rev-vdW-DF2//r²SCAN+rVV10 predicts that the reconstructed, fluorinated rutile TiO2(110) surface with both terminal and bridging F, in which 5.2 O per nm² have each been replaced by 2 F (surface area of 1.15 nm² per cell) (remark: a rebuilt layer, which a real surface needn't reach; sensitive to the slab's thickness) has a vacuum-level shift ΔE_vac from the unmodified surface, with the slab-interior potential as reference of 0.31 eV.
harmonic transition-state theory on optB88-vdW//rev-vdW-DF2 gives the reaction Co(iPr-dad)2* → Co(CH3CH(CH3)NCHCNCH(CH3)CH3)(iPr-dad)* + H* on Si-terminated CoSi2(111) precovered with 4.0 I per nm² (1.49 nm² cell, iPr-dad: 1,4-diisopropyl-1,4-diazabutadiene) (remark: the same calculation in rev-vdW-DF2 missed its lab check on clean surfaces' barriers; may be too fast, as any rise to the separated fragments isn't counted) a log10(k_1/s⁻¹), forward step, T = 200 °C of 1.8, a log10(k_1/s⁻¹), forward step, T = 300 °C of 3.7, a log10(k_1/s⁻¹), forward step, T = 400 °C of 5.1 and a decadic logarithm of the reactive sticking coefficient at 300 °C in the absence of blocking by the layer of -3.8.
HSE06 ΔSCF gives an N atom (bonded to 1 Al at 1.89 Å and 3 Ga at 1.93 to 1.98 Å; 3.9 Å from the defect's centre; 1.4 Å into the Al0.25Ga0.75N from the interface at the metal face (0001) of Al0.25Ga0.75N) at interstitial H (charge -1; 2.6 Å into the Al0.25Ga0.75N from the interface at the metal face (0001) of Al0.25Ga0.75N) in a stack of Si3N4/Al0.25Ga0.75N system (polar Al0.25Ga0.75N orientations) (remark: atoms' shifts narrowly missed their lab check; one small model of the interface) a N 1s CLS vs. the same atom with the defect absent of -0.34 eV.
HSE06 on r²SCAN+rVV10 geometries gives antipolar orthorhombic (Pbca) HfO2 doped with 6.25 cat.% Nd, charge-compensated by oxygen vacancies on 1.56% of the O sites (film constrained in plane to the (001) net of the polar phase, biaxially strained by -2%, own lowest-energy orientation, alloy modeled by one Hf30Nd2O63 SQS) (remark: not checked against measurements) a ΔE vs. polar Pca21 film of -47.2 meV per formula unit.
DFT-HSE06 predicts that Li on Al's site in Al4Sb3As (P-43m) (an ordered alloy) has a 0–0 transition energy for electron capture starting from charge state -1 of 0.94 eV, a d_FC (electron capture, initial charge state -1) of 0.19 eV, a mean energy of the phonons coupled to electron capture by a center of charge -1 of 32 meV, a lower limit on the Huang–Rhys factor for electron capture by a center of charge -1 of 5.9, a classical electron capture barrier ΔE_b (initial charge -1) of 0.74 eV and a PL peak position for radiative electron capture by the -1 charge state of 0.75 eV.
DFT-r2SCAN gives Ni on In's site in zinc-blende InAs (F-43m) (neutral, 3 unpaired electrons) a separation between the nickel atom and each of its 4 nearest arsenic atoms of 2.38 Å.
optB88-vdW//rev-vdW-DF2 gives HiPr-amd adsorbed on Al/Cu-terminated θ-CuAl2(101) (HiPr-amd: N,N'-diisopropylacetamidine) (remark: the same calculation in rev-vdW-DF2 missed its lab check on binding energies) a G_ads (harmonic), 10 Pa, 200 °C of -0.03 eV, a G_ads (harmonic), 10 Pa, 300 °C of 0.27 eV and a G_ads (harmonic), 10 Pa, 400 °C of 0.56 eV.
rev-vdW-DF2 gives the InP(110)-supported Rh_2 cluster (bare support) (putative ground state, reactive adsorption included) (remark: the same calculation in r2SCAN+rVV10 missed its lab check; an atom lies within the surface; it reacts with the surface, and a lower structure may well be missing) a binding energy per atom relative to isolated adatoms (positive = bound) of 0.46 eV.
r²SCAN+rVV10 predicts that a surface Hf atom (bonded to 5 O, and to F of the adsorbate; 0.9 Å below the adsorbate-free surface's top heavy atom) beside intact adsorbed NF3 on bare monoclinic HfO2(001) (coverage 0.95 per nm²) (remark: the surface is metastable, as it has a lower form; at best metastable, as a reacted form is lower) has a smallest bonded Hf–O distance of 1.96 Å, a maximum bond distance r_max(Hf–O) of 2.26 Å and a length of the Hf-F bond to the adsorbed species of 2.41 Å.
G0W0@ωB97X-D3(BJ)//ωB97X-D3(BJ) gives gaseous Ti(NMe2)3(O2CH) (name: tris(dimethylamido)(formato)titanium) (remark: not checked against measurements) a negative of the energy of occupied level 13 relative to vacuum, counted from the highest, degenerate levels grouped of 15.4 eV, a negative of the energy of occupied level 14 relative to vacuum, counted from the highest, degenerate levels grouped of 15.5 eV, a negative of the energy of occupied level 15 relative to vacuum, counted from the highest, degenerate levels grouped of 15.8 eV, a negative of the energy of occupied level 16 relative to vacuum, counted from the highest, degenerate levels grouped of 15.9 eV, a negative of the energy of occupied level 17 relative to vacuum, counted from the highest, degenerate levels grouped of 16.6 eV and a negative of the energy of occupied level 18 relative to vacuum, counted from the highest, degenerate levels grouped of 19.7 eV.
RPBE on r²SCAN geometries gives dissolved Ge in MoC (P-6m2) (rich limits set by the pure elements or spontaneous vacancies, ignoring other compounds) (remark: the same calculation in r2SCAN missed its lab check) an activation energy for C-vacancy-mediated diffusion at equilibrium under Mo-rich conditions, referenced to the most stable site of 3.88 eV and a Q (V_C mechanism, equilibrium, C-rich, from the most stable site) of 4.25 eV.
DD-PBE0 on HSE06 geometries predicts that C on Si's site next to Ga on Si's site in 4H-SiC (P63mc) (4H polytype, charge 0, spin 1/2, on the hexagonal site of Si and the quasi-cubic site of Si, about Cs symmetry) has an integrated spin density summed over all C sites of 0.90 electrons, an integrated spin density summed over all Ga sites of 0.05 electrons and an integrated spin density summed over all Si sites of 0.05 electrons.
DFT-PBEsol gives the band of the bend of OH bonded to Ga and In (mixed with the Al-O stretch of O bonded to Al and two Zn; the 3rd highest in wavenumber of 3 such; one mode per cell) at the reacting site after the step O-H* + O-AlCl2* → (O)2AlCl* + HCl (earlier: AlCl3 monomer binds at O-H and loses Cl as HCl) on InGaZnO4 (amorphous, surface OH: 6.9 nm⁻²) (in-plane cell area of 1.2 nm²) (remark: not checked against measurements; one small patch, and a learned potential made the glass; other bonds also changed, which the equation doesn't show; the product may have lower forms) an out-of-plane IR intensity per cell of 0.7 km/mol.
r²SCAN+rVV10 gives a wurtzite-phase Ga0.67Sc0.33N (0001) layer between two grounded C-terminated TaC (111) contacts (single-domain film of 8 cation layers, zigzag-chain ordering of the minority cation, abrupt interfaces, rocksalt TaC coherently strained to the film) (remark: not checked against measurements) a lower principal misfit strain in the electrode fitted to the film (+ tensile, − compressive) of 4.9 % and a maximum principal strain of the electrode matched to the film (tensile positive) of 5.0 %.
rev-vdW-DF2 predicts that the band of the Si-C stretch of CH3 bonded to Si (one mode per cell) at the reacting site after the step O-H* + HfCl4 → O-HfCl3* + HCl on α-cristobalite SiO2(101) with 2.4 OSiMe3 and 2.4 OH per nm² (1.6 nm² cell) (remark: such values missed their lab check in r2SCAN+rVV10; one of several forms of this termination; the product may have lower forms; less sure, as it couples to atoms that were held) has a band position (harmonic approximation) of 654 1/cm.
r²SCAN ΔSCF on HSE06+D3(BJ) geometries gives a Se atom (bonded to 3 W at 2.52 to 2.53 Å; 3.0 Å from the defect's centre; 1.5 Å into the monolayer WSe2 from the interface) at an O dangling bond (backed by one Hf) (charge -1; 1.0 Å into the amorphous HfO2 from the interface) in a stack of a-HfO2 on monolayer WSe2 (remark: atoms' shifts narrowly missed their lab check; one small model of the interface) a Se 3d core-level shift vs. the average line in pristine monolayer WSe2 of -0.31 eV.
harmonic transition-state theory on rev-vdW-DF2 gives the reaction CH3CH* → CH3C* + H* on Si/Ti-terminated C54-TiSi2(131) (axes a < b < c) (remark: this method missed its lab check on barriers) a log10(k_1/s⁻¹), forward step, T = 200 °C of 5.8, a log10(k_1/s⁻¹), forward step, T = 300 °C of 7.1, a log10(k_1/s⁻¹), forward step, T = 400 °C of 8.0 and a log₁₀(k_−1/s⁻¹), reverse step, per site with θ = 1 for each reacting adsorbate, T = 300 °C of 8.8.
r²SCAN+rVV10 gives the etch step (*Si)2(*SiH)Si(NH2) + HCl(g) → (*Si)2(*SiH)SiCl + NH3(g) (HCl replacing NH2) on (NH2 + H)/Si(100)-(2×1) (one pair on each dimer, every NH2 on the same side of the row) (simulation cell of 1.18 nm²) (remark: not checked against measurements) an energy of the separated products relative to the separated reactants of -0.70 eV, a reaction energy ΔE_r (free reactants to adsorbed products, desorption excluded) of -0.96 eV and a desorption energy of the gas-phase product of 0.27 eV.
CCSD(T)//ωB97X-D3(BJ) predicts that the gas-phase ion-pair formation e⁻ + Ti(allyl)Cl3 → TiCl3⁻ + allyl⁺ + e⁻ (remark: not checked against measurements; some of this molecule's thresholds have a large triples correction) has a thermochemical onset at 0 K of 8.16 eV.
PW6B95-D3(BJ)//ωB97X-D3(BJ) gives the encounter complex in the gas-phase protolytic reaction of Ta(NH2)F4 with NH3 yielding Ta(NH2)2F3 and HF (spin singlet) (remark: not checked against measurements) a ΔH(298 K) relative to separated reactants of -96.2 kJ/mol.
DFT-HSE06 gives an aluminum self-interstitial in 2H-AlN (spin-polarized, total moment 0 μB at charge state +3 and 1 μB at charge state +2, not the lowest-energy structure but a metastable one at charge state +2) (remark: one charge is never the lowest (negative U)) a (3+/2+) defect level above the top of the valence band of 3.82 eV and a (3+/2+) defect level below the bottom of the conduction band of 1.78 eV.
DD-PBE0 on HSE06 geometries predicts that a complex of titanium on the hafnium site and a silicon vacancy in zircon-type HfO4Si (charge -1, spin 1/2, about C2v symmetry, nucleus: Hf with 8 O at 2.12 to 2.18 Å, 2.14 Å from the atom with the most spin) (remark: the isotropic part lacks core polarization) has an isotropic hyperfine coupling constant of ¹⁷⁷Hf of -9.24 MHz and an axial part (A∥ − A_iso)/2 of the ¹⁷⁷Hf hyperfine tensor of 0.42 MHz.
RPBE on r²SCAN geometries predicts that vacancy-mediated indium diffusion in Re (No. 194) (on the Re sublattice, in a pair with one Re vacancy) (remark: the same calculation in r2SCAN missed its lab check on differences between solutes) has a Q with thermal equilibrium vacancies of 4.46 eV and a diffusion activation energy at constant vacancy concentration of 1.33 eV.
HISS gives oxygen on the fluorine site in CaF2 (No. 225) (total magnetization (μB): 1 for q = +2, 0 for q = +1) (remark: such values missed their lab check) a Franck–Condon relaxation energy in charge state +2 after a vertical transition from charge state +1 of 2.11 eV, an electron–phonon coupling strength (Huang–Rhys factor) in charge state +2, from the geometry of charge state +1 of 61, a ħω_eff, charge state q = +2, along the +2/+1 configuration coordinate of 30 meV, a Franck–Condon relaxation energy in charge state +1 after a vertical transition from charge state +2 of 2.40 eV, an electron–phonon coupling strength (Huang–Rhys factor) in charge state +1, from the geometry of charge state +2 of 69 and a ħω_eff, charge state q = +1, along the +2/+1 configuration coordinate of 31 meV.
DFT-r2SCAN gives Zn diffusion along the Σ13 (31-40)[0001] symmetric tilt grain boundary in hcp Ru (remark: this method missed its lab check) an E_a along [0001], with any defect formation energy included of 2.86 eV, an E_a along [5-720], with any defect formation energy included of 2.82 eV, an activation energy difference relative to bulk diffusion, along the easiest direction of -1.89 eV and an activation energy in the easiest direction minus the bulk value, plus the segregation energy of -2.65 eV.
DFT-HSE06 gives a complex of oxygen on the phosphorus site and silicon on the gallium site in zinc blende GaP (No. 216) (charge -1, spin 1/2, about C1 symmetry, nucleus: Ga with 4 P at 2.37 to 2.39 Å, 4.25 Å from the atom with the most spin) (remark: this charge is never the stable one; the isotropic part lacks core polarization) a gallium-69 hyperfine parameter along the principal axis of weakest coupling of 189 MHz, an intermediate-magnitude principal value of the ⁶⁹Ga hyperfine tensor of 192 MHz and a ⁶⁹Ga principal hyperfine coupling constant (largest in magnitude) of 205 MHz.
r²SCAN-D4//ωB97X-D3(BJ) predicts that gaseous In(allyl)Me2 (name: (allyl)dimethylindium) (remark: not checked against measurements) has an EA_adiab of 0.62 eV and a vertical detachment energy (VDE) of the anion of 1.23 eV.
LDA on r²SCAN+rVV10 geometries gives an MFM capacitor at V = 0 (film: Pca21 Hf0.5Zr0.5O2 (001), both electrodes: TiN (111) with Ti termination) (8 cation planes thick, ordered alloy, rock-salt TiN strained to fit the film, abrupt single-domain model, polarization counted from cubic fluorite, with Nb in place of all the outermost cations and 1/2 O added for each outermost cation at its top interface, polarized away from the top interface) (remark: the same calculation in HSE06 missed its lab check; the film became distorted at an interface) an electron barrier height for polarization directed away from the interface of 1.41 eV, an electron Schottky barrier height with polarization pointing toward the interface of 0.24 eV, a p-type Schottky barrier with polarisation pointing away from the interface of 2.55 eV and a Φ_p (P pointing toward the interface) of 3.72 eV.
r²SCAN+rVV10 predicts that initially clean Mo(211) after adsorption of 2.1 S atoms per nm² (surface area of 0.97 nm² per cell) (remark: r2SCAN+rVV10's magnetism here may be an artefact) has a mean atoms-in-molecules (AIM) charge by Bader partitioning for added S with Mo coordination number 4 of -0.98 e and an average S–Mo distance for added S with 4 bonded Mo neighbours of 2.526 Å.
r²SCAN with a full core hole predicts that an O atom (of a hydroxyl; neighbours Ga at 1.88 Å (which has 4 O), Zn at 1.94 Å (4 O); H at 0.981 Å; 0.98 Å from the defect) at interstitial H (charge +1; as a hydroxyl; nearest metals Zn at 2.3 Å, Zn at 2.3 Å, Ga at 2.4 Å, Zn at 2.5 Å and Ga at 3.0 Å) in amorphous Ga-Zn oxide (Ga:Zn = 1:1) (remark: such values missed their lab check; a learned potential made the glass) has an O K-edge absorption onset shift relative to the same atom without the defect of 1.91 eV and a ΔE_centroid (O K-edge XAS, relative to the same atom without the defect) of 1.23 eV.
DFT-HSE06 predicts that interstitial hydrogen near the interface between SiO2 and Si(001) (E_F at the VBM of Si, vs. H2 molecules, 0.5 Å into the Si from interface 1, bonded to 2 Si (charge +1) and 1 Si (charge -1)) (remark: one site in one model; not checked against measurements) has a formation energy for a defect charge of 0 of 1.37 eV.
PBEsol on HSE06 geometries predicts that a complex of calcium on the gallium site and chlorine on the oxygen site in β-Ga2O3 (No. 12) (charge +1, spin 1/2, on the O site with 3 Ga at a mean 1.91 Å and the Ga site with 6 O at a mean 2.00 Å, about C1 symmetry, nucleus: Ca with 5 O at 2.11 to 2.36 Å and 1 Cl at 2.55 Å, part of the defect, 2.36 Å from the atom with the most spin) (remark: the sign means little, as η is near 1) has a ⁴³Ca quadrupolar coupling constant C_Q of -3.84 MHz.